Simulation summary

Task: estimate the rev-vdW-DF2 result for trigonal Sn3Zr3C4Ge2 (space group P3m1, no. 156).
Answer: volume 19.5 A^3/atom

Task: estimate the HSE06@PBE result for HfSnO4 (space group P4/mmm).
Answer: computed Eg (direct) 2.252 eV

Task: estimate the DFT-HSE06 result for orthorhombic InB7N8 (space group Cmm2, no. 35) (at 2 GPa).
Answer: computed Eg (direct) 3.979 eV

As measured, TiO2 (anatase, I41/amd) has an electron mass of 1 m_e (approximate).
Q: What does DFT-PBEsol give for rutile (TiO2) (remark: doubtful)?
A: The electron effective mass m* is 0.82 m_0.

Task: estimate the DFT-PBEsol result for monoclinic Ge5Sn (space group P2/m, no. 10).
Answer: mean density of states in a window of roughly ±0.4 eV centred on EF 0.075 states/eV per atom

Q: What does DFT-PBEsol give for Pb2ZrTiO6 (space group Pmm2) (remark: doubtful)?
A: The harmonic mean of the directional hole effective masses is 0.512 m_0.

Q: What does GW (G0W0@PBE) give for orthorhombic SrCaHf2O6 (space group Imm2, no. 44)?
A: The computed E_gap is 5.87 eV.

Task: estimate the rev-vdW-DF2 result for monoclinic BiMnS3 (space group C2/m, no. 12) (+0.75% biaxial strain in the (010) plane).
Answer: total magnetic moment per atom 0.00 μB per atom